Calculated properties

Crystal & System & Theory & Remark & Reaction energy (each species adsorbed separately) [eV] \\
\hline
hfac(ads) + O(ads) → CF$_3$C(O)CC(CF$_3$)O(ads) + OH(ads) on Rh(100) & hfac: hexafluoroacetylacetonate & RPBE//rev-vdW-DF2 & not checked against measurements & -0.30 \\
dissociation of adsorbed Si$_3$H$_8$ into adsorbed SiH$_3$SiHSiH$_3$ and H on I-covered, Si-terminated tetragonal MoSi$_2$(112) (5.6 I nm⁻²) & surface cell area 1.24 nm² & optB88-vdW//rev-vdW-DF2 & not checked against measurements; the surface itself rearranges; the layer rearranges into a higher form than its reference, and a lower one may exist; the search may have missed a lower arrangement of the layer & 0.14 \\